Formula & Case & Functional & Remark & Kinetic isotope effect on the reverse rate, hydrogen over deuterium (at 125 °C) & Kinetic isotope effect on the reverse rate, hydrogen over deuterium (at 400 °C) \\
\hline
regular O site near the Si$_4$O$_5$N$_2$/Si(001) interface & 0.6 Å into the Si from interface 2, total charge +1, reaction: H in a bond of the channel → H on the interface's O & r²SCAN + harmonic transition-state theory & one path at one site in one model; an end point may not be fully relaxed; only H's modes are counted; no tunnelling; not checked against measurements & 4.1 & 2.3 \\
a Ga dangling bond (backed by three As) near the interface of Al2O3 on In0.5Ga0.5As(110) & 1.2 Å into the In0.5Ga0.5As from interface 1, the upper (110) face of In0.5Ga0.5As against Al2O3, total charge 0, reaction: Ga-H + H2O → Ga-OH + H2 & r²SCAN + harmonic transition-state theory & one path at one site in one model; the products have a lower arrangement; only H's modes are counted; no tunnelling; not checked against measurements & 1.6 & 1.7 \\
near-interfacial oxygen vacancy in the HfO$_2$/Ge(001) system & 1.2 Å into the amorphous HfO2 from interface 1, the upper (001) face of Ge against HfO2, total charge +1, reaction: H in the O vacancy → the vacancy + H on a nearby anion & r²SCAN + harmonic transition-state theory & one path at one site in one model; the products have a lower arrangement; only H's modes are counted; no tunnelling; not checked against measurements & 4.1 & 2.4 \\